First-principles data

Q: What does r2SCAN with HSE06 band edges give for an Al(In) center in InAlP2 [I-42d] (Δμ at the growth limit of lowest defect ΔHf)?
A: The formation energy ΔEf with the Fermi level at the center of the bandgap is 0.10 eV.

Q: What does r2SCAN with HSE06 band edges give for a F(O) center in Mg5(BO3)3F [Pnma] (8d site (0.01, 0.14, 0.81), growth conditions most favorable to the defect)?
A: The formation energy ΔEf with the Fermi level at the center of the bandgap is 1.04 eV.

Task: estimate the r2SCAN with HSE06 band edges result for a V(O) center in alpha-ZrW2O8 (4a (0.48, 0.48, 0.48), allowed μi giving the lowest defect ΔHf) (remark: further charges may be stable).
Answer: formation energy ΔEf with the Fermi level at the center of the bandgap -0.17 eV

Task: estimate the r2SCAN with HSE06 band edges result for O vacancy in Ba2HfTiO6 [P4mm] (site 1b at 0.5 0.5 0.96, in the growth that favours it most) (remark: further charges may be stable).
Answer: formation energy ΔEf with the Fermi level at the center of the bandgap -2.59 eV

Task: estimate the r2SCAN with HSE06 band edges result for Mn on Li's site in Li2TaNbO6 [R3] (site 3a at 0 0 0, in the growth that favours it most) (remark: further charges may be stable).
Answer: formation energy ΔEf with the Fermi level at the center of the bandgap -1.77 eV

Task: estimate the r2SCAN with HSE06 band edges result for F on S's site in Cu2SiSeS2 [Imm2] (in the growth that favours it most) (remark: further charges may be stable).
Answer: formation energy ΔEf with the Fermi level at the center of the bandgap 1.53 eV

Q: What does r2SCAN with HSE06 band edges give for a F(O) center in ferroelectric orthorhombic ZrO2 (4a (0.13, 0.43, 0.36), allowed μi giving the lowest defect ΔHf) (remark: further charges may be stable)?
A: The formation energy ΔEf with the Fermi level at the center of the bandgap is -1.55 eV.

Q: What does r2SCAN with HSE06 band edges give for a Cd(Pt) center in CdPtGeO5 [C2/c] (in equilibrium with the host's decomposition products) (remark: further charges may be stable)?
A: The formation energy ΔEf with the Fermi level at the center of the bandgap is 0.94 eV.

Q: What does r2SCAN+rVV10 with HSE06 band edges give for Se vacancy in AgZnInSe3 [Cm] (site 2a at 0.5 0 0.27, in the growth that favours it most) (remark: further charges may be stable)?
A: The formation energy ΔEf with the Fermi level at the center of the bandgap is 1.52 eV.

Task: estimate the r2SCAN with HSE06 band edges result for Mg on Al's site in Ga3AlN4 [Pm] (in the growth that favours it most) (remark: further charges may be stable).
Answer: formation energy ΔEf with the Fermi level at the center of the bandgap 0.75 eV

Q: What does r2SCAN with HSE06 band edges give for Si vacancy in AgCuHgSiSe4 [I-4] (in the growth that favours it most) (remark: further charges may be stable)?
A: The formation energy ΔEf with the Fermi level at the center of the bandgap is 2.34 eV.

Q: What does r2SCAN+rVV10 with HSE06 band edges give for a V(Mg) center in Cu2MgSnTe4 [I-42m] (Δμ at the growth limit of lowest defect ΔHf) (remark: further charges may be stable)?
A: The formation energy ΔEf with the Fermi level at the center of the bandgap is 0.80 eV.

Q: What does r2SCAN with HSE06 band edges give for a Mg(Al) center in GaAlF6 [R-3] (Δμ at the growth limit of lowest defect ΔHf) (remark: further charges may be stable)?
A: The formation energy ΔEf with the Fermi level at the center of the bandgap is -0.21 eV.

Q: What does r2SCAN with HSE06 band edges give for Mg on Sr's site in Sr2MgWO6 [I4/m] (in the growth that favours it most) (remark: further charges may be stable)?
A: The formation energy ΔEf with the Fermi level at the center of the bandgap is 1.68 eV.

Task: estimate the r2SCAN with HSE06 band edges result for a Te(Sb) center in orthorhombic ZnSb (Δμ at the growth limit of lowest defect ΔHf).
Answer: formation energy ΔEf with the Fermi level at the center of the bandgap 1.19 eV

Q: What does r2SCAN+rVV10 with HSE06 band edges give for a La(Ca) center in CaSn2F6 [P-1] (Δμ at the growth limit of lowest defect ΔHf)?
A: The formation energy ΔEf with the Fermi level at the center of the bandgap is 0.50 eV.